{"formula": "K2GeF6", "sg": "P-3m1", "xc": "HSE", "total magnetic moment per atom [μB per atom]": 0.00}